Np2Rh3Ir3 (Pmmm); DFT-r2SCAN; nearest neighbours (Np–Ir): 2.84 Å; nearest neighbours (Np–Rh): 2.84 Å; nearest neighbours (Rh–Ir): 2.84 Å
ZnHg2Se3 (Cc, monoclinic); r2SCAN+rVV10; mean Bader charge (Hg): 0.43 e; mean Bader charge (Zn): 0.82 e; mean Bader charge (Se): -0.56 e
Zr4Hf2C3Sb3 (C2/c, monoclinic); DFT-r2SCAN; states at the Fermi level: 0.46 per eV per atom
InNb3Ta2 (P4/mmm, tetragonal); DFT-r2SCAN; interband ε2 (3 eV): 14; interband ε2 (5 eV): 15